DFT results

| Formula | Symmetry | Case | Method | Remark | Result |
|---|---|---|---|---|---|
| NiTeS | P3m1 | sheet, 4 layers | rVV10 | - | mean density of states in a window of roughly ±0.2 eV centred on EF 0.503 states/eV per atom |
| Pd7Mo | No. 139 | (100) slab, 9.7 Å thick film | r²SCAN+SOC | doubtful: it includes the strain energy of another functional's geometry | surface formation energy 1.93 J/m2 |
| BaAlSnH | - | (11-20) film, about 11 Å thick (on the ordered crystal's own axes), with F for the outermost H | r2SCAN | - | electron affinity (EA) 3.34 eV |
| Pb2SrO2Cl2 | No. 12 | nanosheet, 2-layer slab | HSE06 | - | VBM depth below vacuum 6.66 eV |
| Cd4Hg2Se5Te | P3m1 | In substituting for Cd (site 4 of 4), 1 in 16 | MS1 | - | theoretical highest occupied to lowest unoccupied eigenvalue gap 0.000 eV |
| Hg3STe2 | No. 36 | (010) slab, 11.5 Å thick film | HSE06 | - | electron affinity (EA) 4.44 eV |
| NiKCsCl5 | No. 44 | - | PBEsol | - | reciprocal of the direction-averaged inverse hole effective mass 1.774 mₑ; highest Γ-point phonon frequency of the simulation cell 361.1 cm-1; largest atomic spin magnetic moment 0.647 Bohr magnetons |
| CrIn2ScO6 | No. 146 | - | AM05 | - | largest atomic spin magnetic moment 2.754 Bohr magnetons |
| B1 CdSe | - | antimony at the selenium position, site fraction 1/27 | LDA | doubtful: it includes the strain energy of another functional's geometry | energy of substitution 1.56 eV |
| GaBi3S3Te2Se | No. 6 | - | LAK | doubtful | me* 0.39 mₑ |
| VTa2O6 | No. 12 | - | HSE06 | - | a-axis length 9.886 Å; b 3.746 Å; cell parameter along the c axis 6.830 Å; mass per unit volume 7.460 g/cc; mean NN distance 1.894 Å; conventional unit cell angle β 116.4 ° |
| Al7CuPt4 | No. 160 | neutral oxygen at an interstitial site, 48-atom cell, chemical potentials of the pure elements | AM05 | doubtful: it includes the strain energy of another functional's geometry | E_f -1.47 eV |
| Pt3YAs | No. 107 | (100) slab, 8.0 Å thick film | HSE06 | - | mean density of states in a window of roughly ±0.2 eV centred on EF 0.452 states/eV per atom |
| AuRhMg2 | No. 123 | neutral magnesium antisite on the rhodium site, simulation box of 32 atoms | PBEsol | - | mean density of states in a window of roughly ±0.4 eV centred on EF 0.309 states/eV per atom |
| Zn2Ba | No. 74 | - | AM05 | - | theoretical electronic band gap 0.00 eV |
| TiWNb2C4 | No. 160 | neutral carbon-site vacancy (next to 6 Nb), 32-atom cell, chemical potentials of the pure elements | MACE-MPA-0 (machine-learned potential) | - | E_f 0.05 eV |